Computed values

Within MACE-MPA-0 (machine-learned potential), intermetallic CrNi₅ (space group Cmmm) (on the lattice of WNi5) (remark: without LO-TO splitting) is found to have an ω_max(Γ) of 231 1/cm.
Within DFT-PBEsol, ZrCrN (zirconium chromium nitride) (space group P4/nmm) (remark: without LO-TO splitting) is found to have an ω_max(Γ) of 544 1/cm.
Within MACE-MPA-0+D3(BJ) (machine-learned potential), CuMn₂InS₄ (copper manganese indium sulfide) (space group I4̄2m) (remark: without LO-TO splitting) is found to have an ω_max(Γ) of 315 1/cm.
Ra₂AsI (space group R3̄m) (-2% uniaxial strain along [11-20]) was studied in DFT-PBEsol (remark: without LO-TO splitting), where its ω_max(Γ) equals 131 1/cm.
intermetallic Pt₃Ni₂Cu (space group P4/mmm) was studied in DFT (r2SCAN) (remark: doubtful; without LO-TO splitting), where its ω_max(Γ) equals 245 1/cm.
Within DFT (r2SCAN), TiCuZnGe (titanium copper zinc germanide) (space group Pmmm) (remark: without LO-TO splitting) is found to have an ω_max(Γ) of 306 1/cm.
Within optB88-vdW, P₂Se₃ (diphosphorus triselenide) (space group P3̄m1) (remark: without LO-TO splitting) is found to have an ω_max(Γ) of 351 1/cm.
In₂Al₅As₄P₃ (space group R3m) was studied in PET-MAD-S 1.6 (machine-learned potential) (remark: without LO-TO splitting), where its ω_max(Γ) equals 439 1/cm.
ordered In₀.₂₅Ga₀.₇₅N (space group Pmm2) was studied in GFN1-xTB (tight binding) (remark: without LO-TO splitting), where its ω_max(Γ) equals 486 1/cm.
As4SiS8 (space group F-43m) was studied in DFT-PBEsol (remark: without LO-TO splitting), where its ω_max(Γ) equals 465 1/cm.
Within DFT-PBEsol, Mn2CoGe (space group F-43m) (+1.5% uniaxial strain along [001]) (remark: doubtful; without LO-TO splitting) is found to have an ω_max(Γ) of 269 1/cm.
intermetallic YRuCu (space group Imma) (-1% biaxial strain in the (001) plane) was studied in DFT (r2SCAN) (remark: without LO-TO splitting), where its ω_max(Γ) equals 259 1/cm.
Within r2SCAN+D3(BJ), Ti₃Sn₂S₅Se₅ (space group P3m1) (at 4 GPa) (remark: without LO-TO splitting) is found to have an ω_max(Γ) of 373 1/cm.
Within DFT (r2SCAN), Na2SnZrS4 (space group P2/m) (remark: without LO-TO splitting) is found to have an ω_max(Γ) of 301 1/cm.
AlGaNP (space group P1) was studied in DFT-PBEsol (remark: without LO-TO splitting), where its ω_max(Γ) equals 660 1/cm.
Within HISS, RbCu₂VS₄ (rubidium copper vanadium sulfide) (space group Ama2) (remark: without LO-TO splitting) is found to have an ω_max(Γ) of 510 1/cm.
Sr2Cu (space group Pnnm) was studied in DFT-PBEsol (remark: without LO-TO splitting), where its ω_max(Γ) equals 139 1/cm.
Within DFT (r2SCAN), intermetallic PtAg₂Cu₃ (space group P2/m) (on the lattice of NiAg2Cu3) (remark: without LO-TO splitting) is found to have an ω_max(Γ) of 258 1/cm.
ordered Mg₀.₅Hg₀.₅SnAs₂ (space group I4̄) was studied in DFT (r2SCAN) (remark: without LO-TO splitting), where its ω_max(Γ) equals 287 1/cm.
Within DFT (LDA), LaAgCdSb2 (space group P3m1) (at 4 GPa) (remark: without LO-TO splitting) is found to have an ω_max(Γ) of 173 1/cm.
SrTaP₂O₈ (space group C2/m) (+2% biaxial strain in the (001) plane) was studied in DFT (r2SCAN) (remark: without LO-TO splitting), where its ω_max(Γ) equals 1200 1/cm.
intermetallic TaPt₈ (space group I4/mmm) was studied in EAM (force field) (remark: without LO-TO splitting), where its ω_max(Γ) equals 145 1/cm.
Within DFT (r2SCAN), ScNbO₄ (scandium niobate) (space group P2₁/c) (remark: without LO-TO splitting) is found to have an ω_max(Γ) of 835 1/cm.
Within PET-OMat-S (machine-learned potential), ordered In₀.₂₅Ga₀.₇₅As₀.₅Sb₀.₅ (space group R3m) (remark: without LO-TO splitting) is found to have an ω_max(Γ) of 240 1/cm.